Calculated properties

DFT-r2SCAN predicts that SnZn$_{2}$GeN$_{4}$ (I-4) has a conduction-band effective mass parallel to the ab plane of 0.14 m₀ and a m$_{e}$*[001] of 0.14 m₀.
DFT-r2SCAN gives Al$_{5}$NiMg (P4/mmm) a Ni-3d N(E$_{F}$) per eV per Ni atom of 0.28 and an Al-3p N(E$_{F}$) per eV per Al atom of 0.24.
DFT-r2SCAN gives In$_{2}$Mg$_{5}$ (Ibam) a spectral reflectance R(λ) at 450 nm of 81 %, a spectral reflectance R(λ) at 550 nm of 78 %, a spectral reflectance R(λ) at 633 nm of 79 % and a spectral reflectance R(λ) at 650 nm of 79 %.
r2SCAN+rVV10 shifted to the HSE06 gap gives C$_{8}$H$_{10}$N$_{4}$NiO$_{6}$ (P2$_{1}$/c) a direct absorption onset at α = 1 μm⁻¹ of 5.51 eV, a computed excess of the optical onset over the energy gap of 0.45 eV, a direct absorption onset at α = 10 μm⁻¹ of 5.64 eV, a direct optical absorption coefficient α at λ = 589 nm of 0.00 per μm and a photovoltaic efficiency limit of a 0.5 μm film from direct optical transitions of 0.0 %.
r2SCAN+U gives IrCrO$_{4}$ (Cmmm) a real dielectric function ε$_{1}$(633 nm) of 2.7 and an imaginary dielectric function ε$_{2}$(633 nm) of 5.1.
DFT-r2SCAN predicts that TlZnCrSe3 (P21/m) has a 6s-projected electron count per Tl site in the occupied bands of 1.9, an occupied Tl 6s band centre relative to the VBM of -5.06 eV, a 6p-projected electron count per Tl site in the occupied bands of 0.9, a 3d-projected electron count per Zn site in the occupied bands of 10, an occupied Zn 3d band centre relative to the VBM of -7.32 eV and a 3d-projected electron count per Cr site in the occupied bands of 4.7.
DFT-r2SCAN gives Pt$_{2}$B (Pnma) an unscreened free-electron (Drude) plasma energy of 5.65 eV, a minimum unscreened plasma energy over polarizations of 4.77 eV, a lowest plasmon energy of 14.64 eV, a fraction of incident sunlight absorbed by an opaque specimen of 43 %, a luminous transmittance of a 10 nm thick film of 26 % and a spectral extent of optical hyperbolicity of 0.00 eV.
DFT-r2SCAN gives Zn$_{4}$KAs$_{2}$P (P4/mmm) a 3p-projected electron count per K site in the occupied bands of 6.0, an occupied K 3p band centre relative to the VBM of -14.74 eV, a 3d-projected electron count per Zn site in the occupied bands of 10, an occupied Zn 3d band centre relative to the VBM of -7.49 eV, a 4s-projected electron count per As site in the occupied bands of 1.8 and an occupied As 4s band centre relative to the VBM of -10.59 eV.
DFT-r2SCAN predicts that RbH3P2O6 (P-1) has a mean net atomic charge of Rb from Bader analysis of 0.92 e, a mean net atomic charge of H from Bader analysis of 0.67 e, a mean net atomic charge of P from Bader analysis of 3.04 e and a mean net atomic charge of O from Bader analysis of -1.50 e.
DFT-r2SCAN gives Ta2Si (I4/mcm) an average interband ε₂ between 800 and 2500 nm of 32.
r2SCAN+U shifted to the HSE06 gap predicts that SnNiSbO$_{6}$ (C2/c) has a refractive index at 589 nm at 25° to the c axis of 4.21, an index of refraction along b at a wavelength of 589 nm of 1.87 and a principal refractive index at 589 nm (21° from a) of 2.08.
DFT-r2SCAN gives Ca13Nb3Si8O36 (P1) a B of 101 GPa.